First-principles data

CoTe [P63/mmc, no. 194], external pressure of 1 GPa | DFT (PBEsol) | density of states N(E) averaged over approximately E_F ± 0.2 eV: 0.780 states/eV per atom | mean Fermi velocity ⟨v_F⟩: 3.782 10⁵ m/s
rock-salt ZnSe | r2SCAN meta-GGA | density of states N(E) averaged over approximately E_F ± 0.2 eV: 0.261 states/eV per atom | mean Fermi velocity ⟨v_F⟩: 4.357 10⁵ m/s
Fe2NiPtB4 [Pm], -3% biaxial strain in the (001) plane, other dimensions held | DFT (PBEsol) | density of states N(E) averaged over approximately E_F ± 0.2 eV: 0.361 states/eV per atom | spin polarisation in the vicinity of the Fermi level: -38.71 % | maximum site-projected spin moment: 0.463 Bohr magnetons | strain energy per atom: 36.74 meV per atom | average in-plane stress (tensile positive): -24.96 GPa
rock-salt LaP, strained +1.2% in shear between [110] and [001] | DFT (PBEsol) (remark: doubtful) | density of states N(E) averaged over approximately E_F ± 0.2 eV: 0.117 states/eV per atom
Ga4Sb3As [P3m1, no. 156] | PW91 | density of states N(E) averaged over approximately E_F ± 0.2 eV: 0.037 states/eV per atom
MnFe3B4 [Pm, no. 6], ε_biax = -2% in the (001) plane | DFT (PBE) | density of states N(E) averaged over approximately E_F ± 0.2 eV: 0.606 states/eV per atom | spin polarisation in the vicinity of the Fermi level: -68.45 % | maximum site-projected spin moment: 1.659 Bohr magnetons
rock-salt ZrC | DFT (PBE) | density of states N(E) averaged over approximately E_F ± 0.2 eV: 0.151 states/eV per atom | mean Fermi velocity ⟨v_F⟩: 5.637 10⁵ m/s
CaTiAsI [Pmm2] | r2SCAN meta-GGA | density of states N(E) averaged over approximately E_F ± 0.2 eV: 0.260 states/eV per atom | mean Fermi velocity ⟨v_F⟩: 2.426 10⁵ m/s | spin polarisation in the vicinity of the Fermi level: 99.83 % | maximum site-projected spin moment: 1.496 Bohr magnetons
Sn3Ge6Si [R3m, no. 160], ε_biax = -0.5% in the (0001) plane | DFT (PBEsol) | density of states N(E) averaged over approximately E_F ± 0.2 eV: 0.053 states/eV per atom | strain energy per atom: 0.660 meV per atom | average in-plane stress (tensile positive): -0.685 GPa
MnAuAl4 [I422], +1.5% uniaxial strain along [001] | DFT-LDA | density of states N(E) averaged over approximately E_F ± 0.2 eV: 0.500 states/eV per atom | spin polarisation in the vicinity of the Fermi level: 16.14 % | maximum site-projected spin moment: 1.634 Bohr magnetons
CoNi2Cu3Sn2 [Pm], +3% uniaxial strain along [100], other dimensions held | DFT (PBE) | density of states N(E) averaged over approximately E_F ± 0.2 eV: 0.620 states/eV per atom
IrPt2NiSi4 [Pm, no. 6] | DFT (PBEsol) | density of states N(E) averaged over approximately E_F ± 0.2 eV: 0.262 states/eV per atom